Formula, Symmetry, Case, Functional, Remark, Result
adsorbed tungsten cluster of 6 atoms on clean α-Al2O3(0001), -, unreacted with the surface, HSE06+D3(BJ)//r2SCAN+rVV10, the same calculation in r2SCAN+rVV10 missed its lab check; the flat form isn't level, energy of the heaped or upright form less the flat-lying form -0.11 eV
4H-SiC, -, "N at an interstitial site neighboring a P atom occupying a Si lattice site (N_i–P_Si), 4H host, defect of charge 0 at the Si site having 4 C atoms between 1.89 and 1.90 Å away", r2SCAN, such values missed their lab check, "initial-state ΔBE(C 1s) vs. defect-free crystal (single atom at r = 1.9 Å from defect center) 0.09 eV; initial-state ΔBE(C 1s) vs. defect-free crystal (single atom at r = 2.0 Å from defect center) 0.20 eV; initial-state contribution to the C 1s XPS binding-energy shift from the pristine crystal, averaged over 2 atoms 2.2 Å from the defect centre 0.71 eV; initial-state ΔBE(Si 2p) vs. defect-free crystal (single atom at r = 2.3 Å from defect center) 0.22 eV; initial-state contribution to the Si 2p XPS binding-energy shift from the pristine crystal, averaged over 2 atoms 2.9 Å from the defect centre -0.25 eV; initial-state Si 2p core-level binding-energy shift relative to the perfect crystal (single atom 3.1 Å from the defect center, lower value of the 2 inequivalent sites at that distance) -0.15 eV"
the gas-phase dissociation Si(OH)3⁺ → Si(OH)2⁺ + OH, -, -, ωB97M-V//ωB97X-D3(BJ), not checked against measurements, dissociation energy at 0 K 5.74 eV
hydrogenated amorphous silicon carbide (SiC:H) with 42% H (modelled as Si40C44H60), -, "reaction Si-CH3 + H2 → Si-H + CH4 of one molecule with one Si-CH3 bond, at one 1.88 Å bond picked as typical, with the attacked Si bonded to 4 C, and the leaving C to 3 H and 1 Si at angles of 109°, 112° and 113° to the bond", PBE0-D3(BJ) on r2SCAN+rVV10 geometries, the glass is a bond-switching model, calculated band gap E_g at Γ of the pristine host (no molecule present) 4.57 eV; calculated Γ-point band gap of the supercell in the pre-reaction complex 4.56 eV; calculated gamma-point energy gap of the simulation cell at the TS geometry 4.57 eV; calculated HOMO–LUMO gap of the product cell at Γ 4.57 eV
F-43m SiGe containing 3.7×10²⁰ cm⁻³ of N_Si defects (1.56% of Si sites), -, "non-SOC calculation, ordered alloy host at its undoped r2SCAN lattice constants, periodic neutral impurity array", TASK on r2SCAN geometries, not checked against measurements, calculated average energy of the dopant-induced band in the gap above E_v 0.57 eV; calculated E_bottom(in-gap impurity band) − E_V 0.08 eV; calculated upper edge of the in-gap impurity band relative to the VBM 0.74 eV; in-gap impurity band (IB) occupancy 50 %; degree of localisation on N of the impurity band in the gap 14 %; fraction of the in-gap impurity band localized on the nearest neighbors of N 38 %
TlHg3, Pm-3m, r2SCAN-relaxed structure, LAK + Boltzmann transport with a constant mean free path, the same calculation in r2SCAN missed its lab check, apparent carrier density 1/(e·abs(⟨R_H⟩)) at 295 K 0.990 ×10²² cm⁻³; μ_H(295 K) per nm of mean free path 4.32 cm²/(V s)
gas-phase dissociation GaMe2(SiMe3)⁻ → GaMe(SiMe3)⁻ + CH3, -, -, ωB97M-V//ωB97X-D3(BJ), not checked against measurements, dissociation energy at 0 K 2.18 eV
*CCHCHO + *O → *CCHCO + *OH on Co(0001), -, -, optB88-vdW//rev-vdW-DF2, the same calculation in rev-vdW-DF2 missed its lab check, activation energy E_a (reference: reactants adsorbed separately) 1.52 eV
aqueous cleavage of the Si-Si bond of SiH2(OH)-SiH2CH3 (a cluster model of carbon-doped silicon) by HF, -, "3 extra explicit H2O, [etchant] = 1 M, associative pathway", ωB97M-V/C-PCM//B3LYP-D4, this method missed its lab check, "free energy of activation ΔG_act (25 °C, max. rise from reactants or any prior minimum) 112.0 kJ/mol; common logarithm of the transition-state theory (TST) rate per bond per second in 1 molar etchant at 25 °C -6.8"
"H atom transfer from adsorbed CH3CCH to the Si-terminated Mo5Si3(110) surface, leaving CH3CC*", -, -, rev-vdW-DF2, not checked against measurements, ΔE_rxn (species adsorbed separately) 0.32 eV
H diffusion along the coincidence interface of Rh(111) with Ti-terminated TiN(111), -, "matched at 16:13 surface cells, rotated by 13.9°, TiN strained by -0.4% and -0.4%", PBEsol, the same calculation in r2SCAN missed its lab check; an idealized interface, energy penalty for substitutional occupancy by H relative to its most stable state there 1.36 eV; energy penalty for interstitial occupancy by H relative to its most stable state there 0.00 eV
C2H4 adsorbed on Si-terminated ZrSi2(021) (axes c < a < b), -, -, detailed balance with unit sticking on optB88-vdW//rev-vdW-DF2, the same calculation in rev-vdW-DF2 missed its lab check on binding energies, log₁₀ of the desorption rate coefficient in s⁻¹ at 200 °C 4.9; log₁₀ of the desorption rate coefficient in s⁻¹ at 300 °C 7.0; log₁₀ of the desorption rate coefficient in s⁻¹ at 400 °C 8.4
reaction Ni(iPr-dad)* + O* → Ni(CH3CH(CH3)NCHCHNC(CH3)CH3)* + OH* on Ni(111), -, "iPr-dad: 1,4-diisopropyl-1,4-diazabutadiene", rev-vdW-DF2, this method missed its lab check, activation energy E_a (reference: reactants adsorbed separately) 0.92 eV
the aqueous equilibrium [Ga(H2O)6]³⁺ + C2H4O7P2⁴⁻ ⇌ [Ga(C2H5O7P2)(OH)(H2O)2]⁻ + 3 H2O, -, "ligand, in any protonation state: 1-hydroxyethane-1,1-diphosphonate", ωB97M-V/SMD//B3LYP-D4 with no outer waters, this method missed its lab check; the method's mean absolute error on like measurements is 8.1 log units, log K for binding at 25 °C 51.4; standard Gibbs energy of reaction (Δ_rG°) at 25 °C -293.2 kJ/mol
the aqueous cleavage of the Si-O bond of SiF3-OB(OH)3⁻ (a cluster model of borosilicate glass) by HF with H3O⁺, -, "3 further explicit waters, etchant at 1 mol/L, its parts already together, associative path", LC-ωPBE-D3(BJ)/SMD//B3LYP-D4, this method missed its lab check, "free energy of activation ΔG_act (25 °C, max. rise from reactants or any prior minimum) 31.3 kJ/mol; log₁₀(k_TST/s⁻¹) per bond (25 °C, [preassociated etchant] = 1 M) 7.3"
clean tungsten (110) surface, -, "reaction Ru(tmm)(CO)3 → C7H5O3Ru* + H* (by C-H scission; Ru(tmm)(CO)3 = tricarbonyl(trimethylenemethane)ruthenium) at a full inhibitor layer of butanethiol (bound by BuSH → C4H9* + S* + ½ H2; 2.7 per nm²), at a gas pressure of 10 Pa, in a 1.48 nm² simulation cell", transition-state theory on r2SCAN+rVV10, "not checked against measurements; an unconfirmed saddle; assumes that the H is carried off; the inhibitors move aside, over an unknown barrier; with estimated vibrations", "log10(net TOF / s⁻¹) at 150 °C, without competing reactions -7.1; log10(net TOF / s⁻¹) at 250 °C, without competing reactions -6.4; log10(net TOF / s⁻¹) at 350 °C, without competing reactions -5.8"
aqueous [V(OH)(H2O)5]²⁺ ion, -, S = 1 state in an octahedral environment, B3LYP-D4/C-PCM with no outer waters, -, vanadium–hydroxide bond length 1.817 Å; shortest bond distance between vanadium and an aqua ligand 2.046 Å; length of the longest vanadium–water bond 2.164 Å
"substrate-free TiO2 film (tetragonal rutile, P42/mnm) with (110) orientation and 4 layers of cations", -, "uncapped, lattice free to relax in plane, pre-relaxation areas", r2SCAN+rVV10, not checked against measurements, "average net cation charge from Bader analysis in cation layer 1 from the surface, mean of both surfaces 2.31 e; average net cation charge from Bader analysis in cation layer 2 from the surface, mean of both surfaces 2.34 e"
amorphous InGaZnO4, -, "O atom (bonded to 4 In at 2.10 to 2.39 Å), undefected host, quenched structure no. 2", r2SCAN, such values missed their lab check; a learned potential made the glass, oxygen-17 quadrupolar coupling C_Q -2.32 MHz; η_Q 0.62
clean monoclinic HfO2(-111) surface, -, "F atom (bonded to Hf of the surface; F-surface Hf 1.96 Å) of reacted NF3 (split into NO (with O from the slab, with no bond to the surface) and 3 × F (on Hf)), surface concentration Γ = 0.76 nm⁻²", r2SCAN on r2SCAN+rVV10 geometries, other products may be lower, "Bader effective charge of fluorine in the ground state -0.73 e; Q_Bader of F (final state, incl. core-hole charge) 0.02 e; adsorbate Bader electron gain in the core-hole state (overstates charge transfer) 0.21"
bare MgO(100), -, "C atom (bonded to 3 H and O) of intact adsorbed MeOH, coverage 0.71 per nm²", r2SCAN+rVV10, -, d_min(C–H) 1.09 Å; longest C–H bond length 1.10 Å; carbon–oxygen bond length 1.42 Å; height above the topmost non-hydrogen atom of the adsorbate-free surface 3.1 Å
CsCl-type AgLa, Pm-3m, r2SCAN-relaxed structure, LAK + Boltzmann transport with a constant mean free path, the same calculation in r2SCAN missed its lab check; the lattice has imaginary phonons at 295 K in one or more functionals, apparent carrier density 1/(e·abs(⟨R_H⟩)) at 295 K 6.63 ×10²² cm⁻³; μ_H(295 K) per nm of mean free path 0.800 cm²/(V s)
gas-phase reaction Ru(vtms)(CO)4 → Ru(vtms)(CO)3 + CO, -, vtms: vinyltrimethylsilane, PBE0-D3(BJ), this method missed its lab check, BDE_298 132.3 kJ/mol; ΔS of reaction at T = 298 K and p = 1 bar 145 J/(mol K)
"aqueous conversion of [Ru(C6H4O2)(H2O)4]⁺ (octahedral, doublet, ligand bound by 2 phenolic O) to [Ru(C6H5O2)(OH)(H2O)3]⁺ (octahedral, doublet, ligand bound by 1 phenolic O and 1 phenolic OH, protonated at coordinated phenolic O)", -, "balanced by liquid water; ligand, in any protonation state: catecholate", r2SCAN-D4/SMD//B3LYP-D4 with no outer waters, not checked against measurements, ΔG°(25 °C) 23.5 kJ/mol